Simulation summary

Crystal & System & Method & Remark & log10 of the site-normalised net rate (s⁻¹) at 250 °C, parallel reactions not considered & log10 of the site-normalised net rate (s⁻¹) at 400 °C, parallel reactions not considered & log10 of the site-normalised net rate (s⁻¹) at 550 °C, parallel reactions not considered \\
\hline
amorphous SiO2 with 4.1 OH per nm² & reaction MoOF4 → MoOF3* + F* at a full inhibitor layer of acetic acid (bound by AcOH + OH* → C2H3O2* + H2O; 3.4 per nm²), less one molecule per cell,, 1.45 nm² cell, gas at 10 Pa & transition-state theory on ωB97M-V//r²SCAN+rVV10 & not checked against measurements; one patch of a glass that a learned potential made; the product can fall back, so it assumes a further step that takes 1 s; the slab has a lower form; with estimated vibrations & -15.4 & -15.1 & -14.9 \\